{"compound": "a-In–Ga–Zn–O with cation ratio In:Ga:Zn = 1:3:2", "system": "In atom (bonded to 4 O and 1 H; to 6 O without the defect; 1.91 Å from the defect) at interstitial H (charge -1; as H on metal; nearest metals Ga at 1.8 Å, In at 1.9 Å, Ga at 3.1 Å, Ga at 3.3 Å and Ga at 3.3 Å)", "method": "LAK on r2SCAN geometries", "remark": "such values missed their lab check, which had only other elements; a learned potential made the glass; usually not the lowest form at this charge; includes a lasting rearrangement of the glass", "quadrupole coupling C_Q of ¹¹⁵In [MHz]": -270}
{"compound": "a-InZnO (In:Zn = 2:1)", "system": "In atom (bonded to 5 O; 2.76 Å from the defect) at an O vacancy holding two H (charge 0; as two H on metals; the missing O was bonded to 4 In; nearest metals In at 1.9 Å, In at 2.1 Å, In at 2.4 Å, In at 2.6 Å and In at 3.4 Å)", "method": "HSE06 on r2SCAN geometries", "remark": "such values missed their lab check, which had only other elements; a learned potential made the glass", "quadrupole coupling C_Q of ¹¹⁵In [MHz]": -208}
{"compound": "amorphous In-Ga oxide (In:Ga = 1:5)", "system": "In atom (bonded to 5 O; 3.59 Å from the defect) at an O vacancy (charge +2; the missing O was bonded to 2 In and 2 Ga; nearest metals Ga at 1.7 Å, Ga at 2.2 Å, In at 2.5 Å, In at 2.9 Å and Ga at 3.1 Å)", "method": "HSE06 on r2SCAN geometries", "remark": "such values missed their lab check, which had only other elements; a learned potential made the glass; includes a lasting rearrangement of the glass", "quadrupole coupling C_Q of ¹¹⁵In [MHz]": 225}
{"compound": "a-In–Ga–Zn–O with cation ratio In:Ga:Zn = 2:1:1", "system": "In atom (bonded to 7 O; 2.88 Å from the defect) at interstitial H (charge +1; as a hydroxyl; nearest metals Zn at 2.5 Å, In at 2.5 Å, Ga at 2.7 Å, In at 2.7 Å and In at 2.9 Å)", "method": "LAK on r2SCAN geometries", "remark": "such values missed their lab check, which had only other elements; a learned potential made the glass; includes a lasting rearrangement of the glass", "quadrupole coupling C_Q of ¹¹⁵In [MHz]": -166}
{"compound": "a-InZnO (In:Zn = 1:1)", "system": "In atom (bonded to 5 O; 3.18 Å from the defect) at interstitial H (charge +1; as a hydroxyl; nearest metals Zn at 2.5 Å, Zn at 2.6 Å, Zn at 2.6 Å, In at 2.6 Å and In at 2.8 Å)", "method": "LAK on r2SCAN geometries", "remark": "such values missed their lab check, which had only other elements; a learned potential made the glass", "quadrupole coupling C_Q of ¹¹⁵In [MHz]": -139}
{"compound": "a-InGaO (In:Ga = 2:1)", "system": "In atom (neighbours O at 2.09, 2.14, 2.17, 2.20 and 2.36 Å; H at 1.95 Å; nearest metal Ga at 3.06 Å; 1.95 Å from the defect) at an O vacancy holding one H (charge +1; as H on metal; the missing O was bonded to 4 In; nearest metals In at 2.2 Å, In at 2.2 Å, In at 2.5 Å, In at 2.6 Å and Ga at 3.6 Å)", "method": "r2SCAN", "remark": "such values missed their lab check, which had only other elements; a learned potential made the glass", "quadrupole coupling C_Q of ¹¹⁵In [MHz]": 88, "field-gradient asymmetry η": 0.48}
{"compound": "a-In–Ga–Zn–O with cation ratio In:Ga:Zn = 10:1:1", "system": "In atom (bonded to 5 O; to 6 O without the defect; 1.91 Å from the defect) at an O vacancy with one H 3.1 Å away (charge -1; as H on metal; the missing O was bonded to 4 In; the metals nearest to the vacant site are In at 1.7 Å, In at 1.9 Å, In at 2.2 Å, In at 3.1 Å and In at 3.7 Å)", "method": "LAK on r2SCAN geometries", "remark": "such values missed their lab check, which had only other elements; a learned potential made the glass; it may ionize in a larger cell; metals trap two of the electrons, and in HSE06 such forms are almost never as stable as charge +1", "quadrupole coupling C_Q of ¹¹⁵In [MHz]": -239}
{"compound": "a-InGaO (In:Ga = 1:1)", "system": "In atom (bonded to 6 O at 2.05 to 2.43 Å), pristine, quenched model 5", "method": "LAK on r2SCAN geometries", "remark": "such values missed their lab check, which had only other elements; a learned potential made the glass", "quadrupole coupling C_Q of ¹¹⁵In [MHz]": -284}